r2SCAN predicts that MgTi2O5 [P21] has a Ti 3d electron count per atom (filled states) of 1.9, a band center ε_3d − E_VBM of occupied Ti states of -2.95 eV, an O 2p electron count per atom (filled states) of 5.0 and a band center ε_2p − E_VBM of occupied O states of -2.11 eV.
r2SCAN gives In3VO7 [Cmcm] an In 5s electron count per atom (filled states) of 0.6, a band center ε_5s − E_VBM of occupied In states of -4.63 eV, an In 5p electron count per atom (filled states) of 0.7, a band center ε_5p − E_VBM of occupied In states of -2.96 eV, a V 3d electron count per atom (filled states) of 2.8 and a band center ε_3d − E_VBM of occupied V states of -3.85 eV.
r2SCAN predicts that tetragonal Ca₂Rh₄ZnSn₃ [P-4m2] has a Rh 4d electron count per atom (filled states) of 8.6, an occupied Rh 4d band center relative to the Fermi level of -2.36 eV, a Zn 3d electron count per atom (filled states) of 10, an occupied Zn 3d band center relative to the Fermi level of -7.17 eV, a Sn 5s electron count per atom (filled states) of 1.5 and an occupied Sn 5s band center relative to the Fermi level of -8.00 eV.
r2SCAN predicts that tetragonal La₂Ag₄ZnAl₃ [P-4m2] has a Zn 3d electron count per atom (filled states) of 10, an occupied Zn 3d band center relative to the Fermi level of -7.36 eV, an Al 3p electron count per atom (filled states) of 2.5 and an occupied Al 3p band center relative to the Fermi level of -2.19 eV.
r2SCAN predicts that hexagonal Sc₄ZnSnN₂ [P-6m2] has a Sc 3d electron count per atom (filled states) of 1.7, an occupied Sc 3d band center relative to the Fermi level of -2.46 eV, a Zn 3d electron count per atom (filled states) of 10, an occupied Zn 3d band center relative to the Fermi level of -7.00 eV, a Sn 5s electron count per atom (filled states) of 1.5 and an occupied Sn 5s band center relative to the Fermi level of -7.49 eV.
r²SCAN+rVV10 gives triclinic C₁₄H₂₆CdN₂O₁₂ [P-1] a C 2p electron count per atom (filled states) of 2.7, a band center ε_2p − E_VBM of occupied C states of -4.52 eV, an O 2p electron count per atom (filled states) of 4.9 and a band center ε_2p − E_VBM of occupied O states of -3.09 eV.
r2SCAN gives cubic CaLaZnSn [F-43m] a La 5d electron count per atom (filled states) of 2.6, an occupied La 5d band center relative to the Fermi level of -2.18 eV, a La 4f electron count per atom (filled states) of 0.2, an occupied La 4f band center relative to the Fermi level of -1.08 eV, a Zn 3d electron count per atom (filled states) of 10 and an occupied Zn 3d band center relative to the Fermi level of -7.46 eV.
r2SCAN predicts that Gd4N2SeS2 [C2/m] has a Gd 5d electron count per atom (filled states) of 1.6, a band center ε_5d − E_VBM of occupied Gd states of -2.26 eV, a Gd 4f electron count per atom (filled states) of 7.1, a band center ε_4f − E_VBM of occupied Gd states of -3.78 eV, a N 2p electron count per atom (filled states) of 4.0 and a band center ε_2p − E_VBM of occupied N states of -1.33 eV.
r²SCAN+rVV10 predicts that monoclinic RbKPbS₂ [C2/m] has a Pb 6p electron count per atom (filled states) of 1.9, a S 3p electron count per atom (filled states) of 5.0 and a band center ε_3p − E_VBM of occupied S states of -1.34 eV.
r²SCAN+U gives CoSb3(PO4)6 [P1] a Co 3d electron count per atom (filled states) of 6.7, a band center ε_3d − E_VBM of occupied Co states of -4.57 eV, a Sb 5s electron count per atom (filled states) of 0.7, a band center ε_5s − E_VBM of occupied Sb states of -10.41 eV, a Sb 5p electron count per atom (filled states) of 1.1 and a band center ε_5p − E_VBM of occupied Sb states of -7.05 eV.
r²SCAN+rVV10 gives rhombohedral CsCePo₂ [R-3m] a Po 6p electron count per atom (filled states) of 4.7 and a band center ε_6p − E_VBM of occupied Po states of -1.75 eV.
r2SCAN predicts that monoclinic PtAgZn₄ [C2/m] has a Pt 5d electron count per atom (filled states) of 9.3, an occupied Pt 5d band center relative to the Fermi level of -3.66 eV, an Ag 4d electron count per atom (filled states) of 9.9, an occupied Ag 4d band center relative to the Fermi level of -5.60 eV, a Zn 3d electron count per atom (filled states) of 10 and an occupied Zn 3d band center relative to the Fermi level of -7.84 eV.
r²SCAN+rVV10 gives CsKSnTe2Se [P-1] a Cs 5p electron count per atom (filled states) of 6.0, a band center ε_5p − E_VBM of occupied Cs states of -8.06 eV, a K 3p electron count per atom (filled states) of 6.0, a band center ε_3p − E_VBM of occupied K states of -13.50 eV, a Sn 5s electron count per atom (filled states) of 1.3 and a band center ε_5s − E_VBM of occupied Sn states of -7.63 eV.
r²SCAN+rVV10 predicts that tetragonal Li₃Ba₂CdBi₄ [P-4m2] has a Ba 5p electron count per atom (filled states) of 6.0, an occupied Ba 5p band center relative to the Fermi level of -14.14 eV, a Cd 4d electron count per atom (filled states) of 10, an occupied Cd 4d band center relative to the Fermi level of -9.25 eV, a Bi 6s electron count per atom (filled states) of 1.8 and an occupied Bi 6s band center relative to the Fermi level of -10.75 eV.
r2SCAN predicts that Na3In3HfS8 [R-3m] has an In 5s electron count per atom (filled states) of 0.9, a band center ε_5s − E_VBM of occupied In states of -5.69 eV, an In 5p electron count per atom (filled states) of 1.5, a Hf 5d electron count per atom (filled states) of 2.4, a S 3p electron count per atom (filled states) of 4.8 and a band center ε_3p − E_VBM of occupied S states of -1.71 eV.
r²SCAN+rVV10 gives orthorhombic Cs₃SI [Pnma] a Cs 5p electron count per atom (filled states) of 6.0, a band center ε_5p − E_VBM of occupied Cs states of -8.50 eV, a S 3p electron count per atom (filled states) of 5.4, a band center ε_3p − E_VBM of occupied S states of -0.18 eV, an I 5p electron count per atom (filled states) of 5.7 and a band center ε_5p − E_VBM of occupied I states of -2.55 eV.